Simulation summary

MACE-MPA-0 (machine-learned potential) run on tetragonal Pb2CoV5 in No. 115 finished: Hill shear modulus = 35.43 GPa, VRH Young's modulus = 97.09 GPa, C11 = 184.8 GPa, C12 = 105.9 GPa, C13 = 76.46 GPa, C33 = 234.4 GPa
DFT-LDA run on tetragonal FeGeAl in No. 107 finished: magnetic moment per atom = 0.28 μB per atom
MACE-MPA-0 (machine-learned potential) run on Co4PdPt in Cm (remark: without LO-TO splitting) finished: maximum zone-center phonon frequency (no LO-TO splitting) = 238 cm⁻¹
LAK run on tetragonal HZO in No. 129 finished: electron band mass = 1.06 m0
MACE-MPA-0 (machine-learned potential) run on LaCuAl4Ge2 in R-3m finished: Hill shear modulus = 36.67 GPa, VRH Young's modulus = 95.43 GPa, C11 = 131.1 GPa, C12 = 46.64 GPa, C13 = 58.49 GPa, C33 = 132.3 GPa
MACE-MPA-0 (machine-learned potential) run on Mn5Co6Si in Immm, +3% biaxial strain in the (001) plane finished: strain energy = 22.40 meV atom⁻¹, mean in-plane stress (negative in compression) = 9.615 GPa
DFT (PBEsol) run on tetragonal In2GaFe5 in No. 123, 10 GPa finished: atomic volume = 12.7 Å^3/atom
DFT-LDA run on Mg2PbCl6 in P-31m finished: Hill shear modulus = 16.23 GPa, VRH Young's modulus = 43.35 GPa, C11 = 71.39 GPa, C12 = 37.15 GPa, C13 = 33.73 GPa
HSE06 hybrid DFT run on orthorhombic Nb2ScLuSi2 in No. 51 finished: calculated band gap = 0.00 eV
r2SCAN meta-GGA run on monoclinic Sn3Zn3Se2Te4 in No. 12 (remark: doubtful: it includes the strain energy of another functional's geometry) finished: heat of formation = -0.28 eV/atom
DFT (PBEsol) run on B2 MnPd in Pm-3m, -3% biaxial strain in the (111) plane, other dimensions held (remark: not the ground state) finished: electronic density of states near the Fermi level (within about 0.2 eV) = 0.616 states/eV per atom, spin polarisation of the electronic states near the Fermi level = -58.60 %, max. atomic spin moment ms = 3.833 μ_B, strain energy = 32.91 meV atom⁻¹, mean in-plane stress (negative in compression) = -13.10 GPa; vs experimental value: unstrained MnPd (P4/mmm): ordered moment 4.4 μB (for Mn, neutron diffraction)
HSE06 hybrid DFT run on cubic Ga2Y6N in No. 225 finished: calculated band gap = 0.00 eV